Relaxed structures from a DFT study of these cases:
- tricarbonyl(trimethylenemethane)ruthenium adsorbed on a full inhibitor layer of acetic acid (bound by AcOH → C2H3O2* + ½ H2; 7.2 per nm²) on bare Pt(111)
- the reaction [C2H3O2]* + Ru(tmm)(CO)3 → [C2H3O2]Ru(tmm)(CO)2* + CO (Ru(tmm)(CO)3 = tricarbonyl(trimethylenemethane)ruthenium) at a full inhibitor layer of acetic acid (bound by AcOH → C2H3O2* + ½ H2; 7.2 per nm²) on bare Pt(111)
- the reaction Ru(tmm)(CO)3 → Ru(tmm)(CO)2* + CO* (Ru(tmm)(CO)3 = tricarbonyl(trimethylenemethane)ruthenium) at a full inhibitor layer of acetic acid (bound by AcOH → C2H3O2* + ½ H2; 7.2 per nm²) on bare Pt(111)
- the reaction Ru(tmm)(CO)3 → C7H5O3Ru* + H* (by C-H scission; Ru(tmm)(CO)3 = tricarbonyl(trimethylenemethane)ruthenium) at a full inhibitor layer of acetic acid (bound by AcOH → C2H3O2* + ½ H2; 7.2 per nm²) on bare Pt(111)
- tricarbonyl(trimethylenemethane)ruthenium adsorbed on a full inhibitor layer of acetic acid (bound by AcOH → C2H3O2* + ½ H2; 7.2 per nm²), less one molecule per cell, on bare Pt(111)
- the reaction [C2H3O2]* + Ru(tmm)(CO)3 → [C2H3O2]Ru(tmm)(CO)2* + CO (Ru(tmm)(CO)3 = tricarbonyl(trimethylenemethane)ruthenium) at a full inhibitor layer of acetic acid (bound by AcOH → C2H3O2* + ½ H2; 7.2 per nm²), less one molecule per cell, on bare Pt(111)
- the reaction Ru(tmm)(CO)3 → C7H5O3Ru* + H* (by C-H scission; Ru(tmm)(CO)3 = tricarbonyl(trimethylenemethane)ruthenium) at a full inhibitor layer of acetic acid (bound by AcOH → C2H3O2* + ½ H2; 7.2 per nm²), less one molecule per cell, on bare Pt(111)
- the reaction Ru(tmm)(CO)3 → Ru(tmm)(CO)2* + CO* (Ru(tmm)(CO)3 = tricarbonyl(trimethylenemethane)ruthenium) at a full inhibitor layer of acetic acid (bound by AcOH → C2H3O2* + ½ H2; 7.2 per nm²), less one molecule per cell, on bare Pt(111)

They can include metastable forms and reference structures, such as a clean host or a free molecule. Learned potentials proposed many of the starting structures, and made any amorphous part.

A slab (C29H39O25Pt100Ru, net moment 1 μB), relaxed in r2SCAN+rVV10 with the first 50 atoms held:
194
Lattice="13.878 0 0 -6.939 12.0187 0 0 0 30" pbc="T T F"
Pt 0 1.602 6
Pt 2.776 1.602 6
Pt 5.551 1.602 6
Pt 8.327 1.602 6
Pt 11.102 1.602 6
Pt -1.388 4.006 6
Pt 1.388 4.006 6
Pt 4.163 4.006 6
Pt 6.939 4.006 6
Pt 9.715 4.006 6
Pt -2.776 6.41 6
Pt 0 6.41 6
Pt 2.776 6.41 6
Pt 5.551 6.41 6
Pt 8.327 6.41 6
Pt -4.163 8.814 6
Pt -1.388 8.814 6
Pt 1.388 8.814 6
Pt 4.163 8.814 6
Pt 6.939 8.814 6
Pt -5.551 11.217 6
Pt -2.776 11.217 6
Pt 0 11.217 6
Pt 2.776 11.217 6
Pt 5.551 11.217 6
Pt 1.388 0.801 8.266
Pt 4.163 0.801 8.266
Pt 6.939 0.801 8.266
Pt 9.715 0.801 8.266
Pt 12.49 0.801 8.266
Pt 0 3.205 8.266
Pt 2.776 3.205 8.266
Pt 5.551 3.205 8.266
Pt 8.327 3.205 8.266
Pt 11.102 3.205 8.266
Pt -1.388 5.609 8.266
Pt 1.388 5.609 8.266
Pt 4.163 5.609 8.266
Pt 6.939 5.609 8.266
Pt 9.715 5.609 8.266
Pt -2.776 8.012 8.266
Pt 0 8.012 8.266
Pt 2.776 8.012 8.266
Pt 5.551 8.012 8.266
Pt 8.327 8.012 8.266
Pt -4.163 10.416 8.266
Pt -1.388 10.416 8.266
Pt 1.388 10.416 8.266
Pt 4.163 10.416 8.266
Pt 6.939 10.416 8.266
Pt 5.56 0.008 10.521
Pt 11.142 0.007 10.522
Pt 0.011 0.053 10.478
Pt 1.436 2.438 10.549
Pt 4.162 2.449 10.522
Pt 6.941 2.397 10.523
Pt 9.707 2.399 10.532
Pt -1.386 2.468 10.536
Pt 5.554 4.809 10.507
Pt 8.349 4.82 10.511
Pt -4.145 7.18 10.491
Pt -1.405 7.229 10.506
Pt 1.32 7.189 10.522
Pt 6.911 7.203 10.5
Pt -2.776 9.637 10.465
Pt 2.763 9.594 10.511
Pt 8.292 9.644 10.476
Pt 1.436 12.003 10.512
Pt 2.779 0.018 10.558
Pt -2.753 4.767 10.599
Pt -0.05 4.79 10.578
Pt 2.714 4.829 10.59
Pt 4.116 7.213 10.55
Pt 0.007 9.628 10.558
Pt 5.549 9.612 10.551
Pt -0.004 1.63 12.695
Pt 5.537 1.622 12.743
Pt 6.93 4.018 12.746
Pt 8.326 6.429 12.748
Pt -4.204 8.852 12.659
Pt 8.404 1.606 12.79
Pt 11.169 1.688 12.793
Pt 9.786 3.997 12.805
Pt 4.127 4.097 12.807
Pt -0.157 6.342 12.786
Pt -2.829 6.387 12.764
Pt 2.621 6.421 12.82
Pt 5.498 6.44 12.771
Pt -1.447 8.825 12.779
Pt 1.353 8.846 12.801
Pt 4.16 8.849 12.815
Pt 6.927 8.815 12.78
Pt -2.792 11.232 12.785
Pt 2.833 11.237 12.782
Pt -5.526 11.257 12.799
Pt 0.016 11.252 12.793
Pt 5.598 11.301 12.781
Pt 2.754 1.694 12.869
Pt 1.251 4.009 12.976
O 5.408 1.7 14.776
Pt -0.935 2.663 14.803
C 0.717 3.672 14.81
O 7.181 4.018 14.803
O -2.696 6.344 14.821
O 5.372 6.335 14.842
O 8.32 6.639 14.821
O -2.731 11.032 14.848
O 3.027 11.085 14.846
O 8.254 1.354 14.857
O 9.456 3.987 14.853
O 4.236 4.38 14.889
O -0.439 6.311 14.875
O 2.45 6.641 14.888
O 1.32 8.604 14.875
O 7.158 8.577 14.867
O -1.65 9.042 14.881
O 4.125 9.101 14.905
O -5.724 11.203 14.878
O 5.889 11.298 14.855
O 0.171 11.415 14.855
O 3.149 1.735 14.96
C 7.709 0.363 15.41
C 4.319 1.836 15.41
C 8.309 4.013 15.374
C 4.744 5.405 15.418
C -1.581 6.389 15.409
C 1.82 7.588 15.434
C 7.765 7.612 15.4
C -2.206 10.037 15.42
C 3.61 10.129 15.429
C 7.013 11.15 15.415
O 1.26 3.94 15.878
O -1.531 3.568 16.685
O 10.733 2.021 16.844
C 7.766 0.337 16.91
C 4.531 2.179 16.857
H 5.464 2.733 16.932
C 8.269 4.02 16.871
C 4.58 5.553 16.905
C -1.621 6.581 16.895
C 1.669 7.493 16.926
C 7.873 7.62 16.902
H 6.48 9.848 16.946
C -2.284 10.041 16.922
C 3.644 10.245 16.927
C 6.943 10.829 16.874
H -1.197 7.558 17.116
H 8.754 0.665 17.233
H 3.701 2.78 17.218
H 8.488 3.01 17.217
H 7.294 4.339 17.23
H 9.044 4.682 17.245
H 3.592 5.195 17.191
H -2.651 6.541 17.246
H 1.274 6.509 17.169
H 4.704 6.598 17.18
H 8.37 6.719 17.248
H 8.44 8.497 17.215
H -2.911 9.209 17.247
H 3.982 11.246 17.193
H 7.02 1.033 17.296
Ru 0.295 2.586 17.298
C 11.311 2.983 17.298
H 6.879 7.688 17.342
H 1.006 8.273 17.293
H -1.287 9.892 17.337
H 2.629 10.124 17.305
H -5.951 10.816 17.329
H -2.713 10.973 17.278
H 0.602 11.358 17.28
H 5.329 4.958 17.427
H -1.023 5.815 17.384
H 2.646 7.595 17.398
H 4.288 9.487 17.366
H 6.291 11.535 17.376
H 4.599 1.273 17.458
C 1.667 1.427 17.618
O 2.393 0.588 17.937
H 1.692 4.523 18.239
C -0.554 1.555 18.539
H 10.807 4.686 18.511
C 10.975 3.617 18.628
C 0.934 3.955 18.783
H 0.046 4.578 18.93
H 10.102 3.139 19.063
H 11.82 3.505 19.308
O 12.828 0.922 19.368
H 3.507 3.369 19.4
C 1.459 3.45 20.079
C 2.818 3.193 20.215
H 3.221 2.807 21.142
C 0.593 3.243 21.145
H -0.465 3.457 21.063
H 0.954 2.856 22.088

A slab (C29H39O25Pt100Ru), relaxed in r2SCAN+rVV10 with the first 50 atoms held:
194
Lattice="13.878 0 0 -6.939 12.0187 0 0 0 30" pbc="T T F"
Pt 0 1.602 6
Pt 2.776 1.602 6
Pt 5.551 1.602 6
Pt 8.327 1.602 6
Pt 11.102 1.602 6
Pt -1.388 4.006 6
Pt 1.388 4.006 6
Pt 4.163 4.006 6
Pt 6.939 4.006 6
Pt 9.715 4.006 6
Pt -2.776 6.41 6
Pt 0 6.41 6
Pt 2.776 6.41 6
Pt 5.551 6.41 6
Pt 8.327 6.41 6
Pt -4.163 8.814 6
Pt -1.388 8.814 6
Pt 1.388 8.814 6
Pt 4.163 8.814 6
Pt 6.939 8.814 6
Pt -5.551 11.217 6
Pt -2.776 11.217 6
Pt 0 11.217 6
Pt 2.776 11.217 6
Pt 5.551 11.217 6
Pt 1.388 0.801 8.266
Pt 4.163 0.801 8.266
Pt 6.939 0.801 8.266
Pt 9.715 0.801 8.266
Pt 12.49 0.801 8.266
Pt 0 3.205 8.266
Pt 2.776 3.205 8.266
Pt 5.551 3.205 8.266
Pt 8.327 3.205 8.266
Pt 11.102 3.205 8.266
Pt -1.388 5.609 8.266
Pt 1.388 5.609 8.266
Pt 4.163 5.609 8.266
Pt 6.939 5.609 8.266
Pt 9.715 5.609 8.266
Pt -2.776 8.012 8.266
Pt 0 8.012 8.266
Pt 2.776 8.012 8.266
Pt 5.551 8.012 8.266
Pt 8.327 8.012 8.266
Pt -4.163 10.416 8.266
Pt -1.388 10.416 8.266
Pt 1.388 10.416 8.266
Pt 4.163 10.416 8.266
Pt 6.939 10.416 8.266
Pt 0.007 0.004 10.475
Pt 1.406 2.421 10.486
Pt 9.684 2.389 10.543
Pt 12.471 2.414 10.473
Pt 2.766 4.828 10.534
Pt 5.558 4.793 10.507
Pt 8.315 4.812 10.504
Pt -4.148 7.198 10.488
Pt -1.4 7.238 10.52
Pt 1.337 7.203 10.53
Pt 4.125 7.22 10.538
Pt 6.918 7.201 10.479
Pt -5.566 9.641 10.47
Pt 2.752 9.598 10.509
Pt 5.549 9.6 10.54
Pt -2.771 9.669 10.476
Pt 1.41 11.997 10.528
Pt 4.179 12.013 10.538
Pt 2.784 0.042 10.614
Pt 5.554 0.024 10.564
Pt 4.169 2.405 10.586
Pt 6.924 2.382 10.572
Pt -0.025 4.808 10.565
Pt 11.089 4.795 10.554
Pt -0.006 9.631 10.567
Pt -0.081 1.59 12.698
Pt 8.305 6.435 12.744
Pt -4.186 8.854 12.67
Pt 8.223 1.555 12.838
Pt 11.056 1.57 12.787
Pt -1.519 3.952 12.837
Pt 1.281 3.957 12.817
Pt 6.923 3.982 12.819
Pt 9.612 3.963 12.792
Pt 4.203 4.156 12.794
Pt -2.873 6.438 12.795
Pt 2.731 6.517 12.832
Pt 5.547 6.479 12.756
Pt 6.932 8.805 12.772
Pt -1.475 8.905 12.802
Pt 1.282 8.854 12.822
Pt 4.132 8.879 12.803
Pt -5.592 11.221 12.813
Pt 2.74 11.215 12.799
Pt 5.566 11.233 12.795
Pt -0.109 11.3 12.824
Pt 5.325 1.681 12.945
Pt -0.195 6.409 12.862
Pt -2.913 11.299 12.878
Pt 2.607 1.663 12.981
H 1.284 5.572 13.471
C 2.123 3.012 14.416
H 2.991 3.554 14.757
O 5.473 6.519 14.814
O 8.365 6.649 14.818
O 8.273 1.292 14.929
O 11.178 1.678 14.858
O 9.451 4.014 14.864
O 7.19 4.084 14.931
O -2.768 6.451 14.87
O 1.306 8.649 14.909
O 7.185 8.569 14.882
O -1.639 9.079 14.91
O 4.145 9.072 14.883
O -5.729 10.98 14.882
O 3.023 11.039 14.886
O -2.745 11.057 14.939
O 5.901 11.214 14.924
O 0.15 11.377 14.887
O -1.643 3.682 14.959
O 4.45 4.534 15.036
O -0.51 6.398 15.001
O 2.507 6.732 15.02
O 5.514 1.739 15.081
H 0.994 0.87 15.423
C 8.336 4.111 15.445
C 7.853 7.642 15.401
C 3.643 10.092 15.433
C 7.751 0.272 15.454
C 11.645 2.684 15.455
C 1.212 2.935 15.549
C 4.897 5.615 15.478
C -1.67 6.44 15.488
C 1.82 7.666 15.511
C -2.152 10.082 15.472
C 7.018 10.994 15.453
C 0.68 1.716 16.005
C 4.823 1.957 16.1
H 1.841 4.893 16.143
O 3.566 1.809 16.169
C 1.229 4.046 16.433
H -0.28 1.663 16.491
C 7.917 0.084 16.936
C 11.454 2.646 16.95
C 8.414 4.268 16.942
C 4.759 5.928 16.945
C 8.11 7.725 16.883
C 3.782 10.171 16.93
C 7.035 10.808 16.945
H 0.317 4.293 16.964
C -1.776 6.494 16.989
C 1.591 7.617 17.002
C -2.071 10.12 16.976
H 6.64 2.39 17.123
H 10.388 2.742 17.142
H 4.716 7.009 17.067
H 8.668 8.639 17.087
H 1.199 11.055 17.118
H 9.331 4.791 17.204
H 1.078 6.687 17.241
H 8.686 6.869 17.216
H 6.514 9.886 17.183
H 4.107 11.174 17.202
H 8.715 0.714 17.324
H 11.762 1.678 17.346
C 5.577 2.418 17.318
H 7.545 4.803 17.315
H 3.858 5.467 17.341
H -2.819 6.522 17.296
H -1.263 7.385 17.348
H 0.982 8.46 17.323
H 4.49 9.427 17.285
H -1.099 9.749 17.297
H -5.822 10.755 17.306
H -2.227 11.136 17.33
H 6.981 0.31 17.443
H 8.433 3.282 17.41
H -1.287 5.624 17.428
H 7.167 7.776 17.429
H -2.846 9.476 17.398
H 2.818 9.986 17.399
H 6.508 11.629 17.432
H 5.291 3.449 17.52
H -1.892 3.451 17.451
H 5.623 5.552 17.496
H 2.544 7.621 17.529
Ru 2.11 2.315 17.628
H 5.327 1.817 18.195
C 2.501 0.633 18.469
C 0.662 2.568 18.763
C 3.146 3.394 18.835
O -4.233 11.704 19.075
O -0.211 2.712 19.491
O 3.618 4.053 19.642

A slab (C29H39O25Pt100Ru), relaxed in r2SCAN+rVV10 with the first 50 atoms held:
194
Lattice="13.878 0 0 -6.939 12.0187 0 0 0 30" pbc="T T F"
Pt 0 1.602 6
Pt 2.776 1.602 6
Pt 5.551 1.602 6
Pt 8.327 1.602 6
Pt 11.102 1.602 6
Pt -1.388 4.006 6
Pt 1.388 4.006 6
Pt 4.163 4.006 6
Pt 6.939 4.006 6
Pt 9.715 4.006 6
Pt -2.776 6.41 6
Pt 0 6.41 6
Pt 2.776 6.41 6
Pt 5.551 6.41 6
Pt 8.327 6.41 6
Pt -4.163 8.814 6
Pt -1.388 8.814 6
Pt 1.388 8.814 6
Pt 4.163 8.814 6
Pt 6.939 8.814 6
Pt -5.551 11.217 6
Pt -2.776 11.217 6
Pt 0 11.217 6
Pt 2.776 11.217 6
Pt 5.551 11.217 6
Pt 1.388 0.801 8.266
Pt 4.163 0.801 8.266
Pt 6.939 0.801 8.266
Pt 9.715 0.801 8.266
Pt 12.49 0.801 8.266
Pt 0 3.205 8.266
Pt 2.776 3.205 8.266
Pt 5.551 3.205 8.266
Pt 8.327 3.205 8.266
Pt 11.102 3.205 8.266
Pt -1.388 5.609 8.266
Pt 1.388 5.609 8.266
Pt 4.163 5.609 8.266
Pt 6.939 5.609 8.266
Pt 9.715 5.609 8.266
Pt -2.776 8.012 8.266
Pt 0 8.012 8.266
Pt 2.776 8.012 8.266
Pt 5.551 8.012 8.266
Pt 8.327 8.012 8.266
Pt -4.163 10.416 8.266
Pt -1.388 10.416 8.266
Pt 1.388 10.416 8.266
Pt 4.163 10.416 8.266
Pt 6.939 10.416 8.266
Pt 8.304 9.604 10.449
Pt 0.023 0.037 10.478
Pt 2.811 0.026 10.512
Pt 5.565 0.003 10.544
Pt 11.105 0.019 10.505
Pt -1.362 2.385 10.527
Pt 4.164 2.449 10.531
Pt 6.927 2.392 10.547
Pt 9.696 2.395 10.547
Pt 5.552 4.802 10.517
Pt 8.319 4.818 10.517
Pt 11.1 4.776 10.549
Pt -1.405 7.222 10.505
Pt 1.335 7.19 10.519
Pt 6.908 7.183 10.522
Pt 9.723 7.17 10.51
Pt -2.773 9.627 10.459
Pt 2.772 9.594 10.504
Pt 5.56 9.58 10.5
Pt 1.412 11.995 10.519
Pt 1.413 2.422 10.599
Pt -0.019 4.776 10.582
Pt 2.738 4.82 10.566
Pt 4.126 7.206 10.552
Pt 0.009 9.618 10.563
Pt -4.191 8.828 12.684
Pt -5.545 11.163 12.712
Pt 5.603 11.183 12.701
Pt 11.128 1.548 12.804
Pt 2.785 1.584 12.833
Pt 5.512 1.605 12.812
Pt 8.311 1.56 12.804
Pt -1.469 3.932 12.828
Pt 6.922 4.006 12.8
Pt 9.643 3.991 12.798
Pt 4.143 4.053 12.813
Pt -2.849 6.428 12.807
Pt -0.125 6.396 12.806
Pt 5.512 6.42 12.809
Pt 2.691 6.47 12.81
Pt 8.302 6.451 12.809
Pt -1.438 8.844 12.793
Pt 1.335 8.831 12.806
Pt 4.171 8.831 12.805
Pt 6.942 8.813 12.788
Pt -2.814 11.184 12.793
Pt -0.003 11.229 12.822
Pt 2.823 11.196 12.78
Pt 0.042 1.472 12.885
Pt 1.33 3.987 12.944
C 1.352 4.062 14.785
O 8.235 1.334 14.873
O 3.024 1.549 14.892
O 5.289 1.597 14.888
O 11.17 1.733 14.869
O -1.657 3.742 14.89
O 7.142 4.002 14.886
O 9.407 4.031 14.864
O 4.24 4.304 14.893
O 5.36 6.274 14.885
O -2.661 6.409 14.878
O -0.394 6.379 14.885
O 2.52 6.681 14.892
O 8.253 6.71 14.903
O 1.402 8.649 14.878
O 7.135 8.679 14.868
O -1.593 9.017 14.883
O 4.265 9.145 14.883
O -2.83 10.911 14.894
O 3.099 11.086 14.857
O 0.168 11.386 14.896
O 0.139 1.635 14.978
H -5.418 11.236 15.226
H 6.712 11.031 15.258
C 7.708 0.337 15.438
C 4.159 1.554 15.45
C 11.669 2.744 15.439
C 8.28 4.017 15.431
C 4.763 5.314 15.444
C -1.532 6.369 15.437
C 1.926 7.65 15.443
C 7.697 7.707 15.443
C -2.239 9.94 15.447
C 3.791 10.189 15.414
C -6.323 11.444 15.816
O 1.378 4.149 15.922
C 0.463 0.896 15.971
H -6.236 10.952 16.783
C 7.81 0.319 16.936
C 4.156 1.521 16.946
C 11.621 2.76 16.935
C 8.324 4.005 16.931
C 4.654 5.369 16.941
C -1.519 6.306 16.937
C 1.867 7.619 16.943
C 7.743 7.778 16.944
C -2.334 9.857 16.944
C 4.099 10.416 16.865
H 4.59 11.385 16.96
O 0.614 1.464 17.081
H 8.84 0.53 17.223
H 3.628 5.146 17.23
H -0.93 5.44 17.243
H 8.682 8.249 17.246
H -2.787 8.904 17.221
H 4.892 0.8 17.298
H 7.173 1.107 17.342
H 3.166 1.28 17.325
H 11.027 1.928 17.308
H 4.445 2.508 17.311
H -1.237 2.671 17.312
H 8.76 3.06 17.255
H 11.201 3.706 17.271
H 8.973 4.811 17.274
H -2.531 6.233 17.328
H 4.957 6.345 17.312
H 1.519 6.639 17.267
H -1.034 7.201 17.326
H 2.872 7.771 17.339
H 1.208 8.402 17.313
H 6.924 8.392 17.315
H 4.747 9.635 17.255
H -2.931 10.669 17.348
H 0.56 11.374 17.333
H 7.33 4.113 17.355
H 5.298 4.602 17.373
H 7.703 6.781 17.375
H -1.328 9.879 17.366
H 3.178 10.46 17.447
H 2.444 3.071 18.833
H 0.09 3.684 18.989
Ru 0.648 0.898 19.179
C -5.317 11.321 19.163
O -4.731 10.329 19.277
C 12.858 0.072 19.37
C 2.304 2.361 19.641
O 4.9 11.617 19.646
C -0.033 2.965 19.792
H 3.198 1.923 20.069
H -0.971 2.993 20.333
C 1.131 2.468 20.444
C 0.893 1.329 21.294
H 1.745 0.845 21.755
H -0.024 1.3 21.871

A slab (C28H39O24Pt100Ru), relaxed in r2SCAN+rVV10 with the first 50 atoms held:
192
Lattice="13.878 0 0 -6.939 12.0187 0 0 0 30" pbc="T T F"
Pt 0 1.602 6
Pt 2.776 1.602 6
Pt 5.551 1.602 6
Pt 8.327 1.602 6
Pt 11.102 1.602 6
Pt -1.388 4.006 6
Pt 1.388 4.006 6
Pt 4.163 4.006 6
Pt 6.939 4.006 6
Pt 9.715 4.006 6
Pt -2.776 6.41 6
Pt 0 6.41 6
Pt 2.776 6.41 6
Pt 5.551 6.41 6
Pt 8.327 6.41 6
Pt -4.163 8.814 6
Pt -1.388 8.814 6
Pt 1.388 8.814 6
Pt 4.163 8.814 6
Pt 6.939 8.814 6
Pt -5.551 11.217 6
Pt -2.776 11.217 6
Pt 0 11.217 6
Pt 2.776 11.217 6
Pt 5.551 11.217 6
Pt 1.388 0.801 8.266
Pt 4.163 0.801 8.266
Pt 6.939 0.801 8.266
Pt 9.715 0.801 8.266
Pt 12.49 0.801 8.266
Pt 0 3.205 8.266
Pt 2.776 3.205 8.266
Pt 5.551 3.205 8.266
Pt 8.327 3.205 8.266
Pt 11.102 3.205 8.266
Pt -1.388 5.609 8.266
Pt 1.388 5.609 8.266
Pt 4.163 5.609 8.266
Pt 6.939 5.609 8.266
Pt 9.715 5.609 8.266
Pt -2.776 8.012 8.266
Pt 0 8.012 8.266
Pt 2.776 8.012 8.266
Pt 5.551 8.012 8.266
Pt 8.327 8.012 8.266
Pt -4.163 10.416 8.266
Pt -1.388 10.416 8.266
Pt 1.388 10.416 8.266
Pt 4.163 10.416 8.266
Pt 6.939 10.416 8.266
Pt 0.018 0.026 10.488
Pt 2.824 0.008 10.52
Pt 5.571 0.003 10.546
Pt 11.102 0.021 10.505
Pt -1.359 2.39 10.518
Pt 1.424 2.384 10.535
Pt 4.171 2.449 10.521
Pt 6.932 2.391 10.545
Pt -0.048 4.798 10.531
Pt 2.77 4.835 10.524
Pt 5.567 4.806 10.528
Pt 8.317 4.818 10.524
Pt -1.413 7.236 10.515
Pt 1.336 7.188 10.515
Pt 6.907 7.191 10.528
Pt 9.717 7.175 10.513
Pt -2.766 9.63 10.465
Pt 2.769 9.596 10.508
Pt 5.553 9.588 10.509
Pt 8.302 9.607 10.452
Pt 1.413 11.997 10.52
Pt 9.698 2.395 10.55
Pt 11.079 4.779 10.554
Pt 4.132 7.221 10.566
Pt 0.015 9.618 10.569
Pt -4.185 8.84 12.681
Pt -5.54 11.191 12.722
Pt 5.61 11.211 12.709
Pt 2.785 1.623 12.821
Pt 5.519 1.616 12.803
Pt 8.31 1.566 12.803
Pt 11.133 1.559 12.804
Pt -1.427 3.924 12.817
Pt 1.342 3.992 12.754
Pt 6.907 4.028 12.807
Pt 9.652 3.997 12.803
Pt 4.107 4.064 12.811
Pt -2.84 6.422 12.807
Pt -0.114 6.35 12.807
Pt 2.657 6.424 12.815
Pt 5.5 6.423 12.82
Pt 8.302 6.466 12.813
Pt -1.432 8.828 12.797
Pt 1.338 8.81 12.813
Pt 4.165 8.815 12.816
Pt 6.941 8.837 12.791
Pt -2.812 11.196 12.803
Pt 0.008 11.22 12.822
Pt 2.838 11.194 12.783
Pt 0.067 1.534 12.874
O 8.245 1.332 14.871
O 3.045 1.572 14.88
O 5.31 1.614 14.868
O 11.215 1.725 14.867
O 0.266 1.821 14.938
O -1.651 3.754 14.878
O 7.142 4.003 14.887
O 9.407 4.027 14.864
O 4.197 4.301 14.89
O -0.379 6.322 14.886
O 5.339 6.262 14.889
O -2.647 6.402 14.871
O 2.476 6.607 14.896
O 8.239 6.735 14.909
O 1.407 8.606 14.882
O 7.146 8.72 14.87
O -1.58 9.01 14.88
O 4.252 9.123 14.888
O -2.814 10.908 14.898
O 3.101 11.073 14.862
O 0.175 11.386 14.894
H 6.593 11.271 15.229
H -5.527 11.297 15.284
C 7.713 0.337 15.437
C 4.179 1.574 15.433
C 11.693 2.752 15.431
C 8.279 4.017 15.431
C 4.733 5.301 15.442
C -1.518 6.34 15.432
C 1.905 7.59 15.444
C 7.696 7.74 15.446
C -2.232 9.929 15.446
C 3.771 10.163 15.422
C -6.433 11.608 15.826
C 0.51 1.076 15.946
H 7.437 11.13 16.803
C 7.803 0.322 16.935
C 4.194 1.521 16.928
C 11.632 2.776 16.926
C 8.324 4.007 16.931
C 4.64 5.347 16.94
C -1.517 6.284 16.932
C 1.843 7.562 16.945
C 7.739 7.817 16.947
C -2.346 9.825 16.941
C 4.041 10.363 16.885
O 0.733 1.65 17.043
H 4.518 11.334 17.015
H 8.828 0.545 17.232
H 4.813 0.683 17.247
H 11.153 3.699 17.249
H 3.625 5.094 17.243
H -0.939 5.417 17.25
H 8.642 8.356 17.246
H -2.795 8.864 17.195
H 7.153 1.103 17.333
H 3.186 1.423 17.321
H 11.082 1.915 17.302
H 4.65 2.438 17.306
H -1.228 2.755 17.317
H 8.766 3.065 17.257
H 8.968 4.818 17.272
H -2.534 6.222 17.315
H 4.922 6.329 17.312
H 1.497 6.582 17.272
H -1.031 7.179 17.321
H 2.847 7.719 17.342
H 1.182 8.344 17.312
H 6.882 8.376 17.316
H 4.687 9.58 17.275
H -2.954 10.625 17.349
H 0.559 11.375 17.33
H 7.33 4.109 17.356
H 5.313 4.598 17.359
H 7.767 6.821 17.383
H -1.346 9.846 17.378
H 3.103 10.384 17.44
H 2.56 3.2 18.823
H 0.211 3.874 18.929
Ru 0.695 1.082 19.142
C -5.309 11.48 19.136
C 12.88 0.302 19.305
O -4.75 10.472 19.254
C 2.382 2.499 19.631
O 4.903 11.879 19.563
C 0.057 3.164 19.734
H 3.254 2.037 20.078
H -0.888 3.22 20.261
C 1.198 2.642 20.41
C 0.914 1.515 21.263
H 1.744 1.01 21.742
H -0.013 1.512 21.823
